First-principles data

r2SCAN meta-GGA predicts that MgGa2Se4 (I-4) has a volume of 25.6 A^3/atom.

r2SCAN meta-GGA predicts that LiCuO₂ (P3m1) has a volume of 8.6 A^3/atom.